First-principles data

Formula	Symmetry	System	Method	Result
CaLiGa3	I-4m2	-	PET-MAD-S 1.6 (machine-learned potential)	incompressibility 50 GPa
Ru₄Ti₅W	P4/mmm, no. 123	P = 4 GPa	r²SCAN	density of states within about 0.2 eV of the Fermi energy 0.408 states/eV per atom